Co4Ni3 (017) surface [Immm], top layer Co4Ni3, then Co4Ni3
functional: r2SCAN
outward relaxation of surface Co atoms relative to the slab center: -0.06 angstrom
outward relaxation of surface Ni atoms relative to the slab center: -0.03 angstrom